Calculated properties

Formula; Space group; System; Functional; Result
Ca2SnZrO6; Fm-3m; at 10 GPa; rigid-ion Morse (force field); lowest optical phonon frequency at Γ (imaginary shown as negative) -241.3 1/cm
Au2MgGeS4; I-42m, #121; -; MACE-MPA-0 (machine-learned potential); lowest optical phonon frequency at Γ (imaginary shown as negative) -29.90 1/cm
ZrNbN2; P-6m2, #187; -; r2SCAN meta-GGA; lowest optical phonon frequency at Γ (imaginary shown as negative) 157.2 1/cm
L10 FePt; P4/mmm; +0.5% biaxial strain in the (001) plane; SevenNet-0 (machine-learned potential); lowest optical phonon frequency at Γ (imaginary shown as negative) 99.49 1/cm
Mg2SSe; P-4m2; +0.8% uniaxial strain along [001]; DFT (PBEsol); "lowest optical phonon frequency at Γ (imaginary shown as negative) 95.86 1/cm; relative permittivity εr (electronic contribution, averaged over directions) 4.436; mean long-wavelength refractive index 2.106; ne − no 0.002"
MgZn3O4; Pmm2, #25; -; DFT (PBEsol); lowest optical phonon frequency at Γ (imaginary shown as negative) 92.07 1/cm
SrCaRu2O6; Fm-3m; -; PET-OMat-S (machine-learned potential); lowest optical phonon frequency at Γ (imaginary shown as negative) -233.8 1/cm
Si3C5; P-43m, #215; -; PET-OMat-S (machine-learned potential); lowest optical phonon frequency at Γ (imaginary shown as negative) 376.3 1/cm